Computed values

| Compound | Symmetry | Method | Remark | Enthalpy of mixing ΔH_mix from the Cm end members Ca3Bi3As2PS3 and Ca3Bi3As2PSe3 [meV atom⁻¹] |
|---|---|---|---|---|
| Ca3Bi3As2PSeS2 | P1 | CAM-B3LYP | doubtful: it includes the strain energy of another functional's geometry | 1.429 |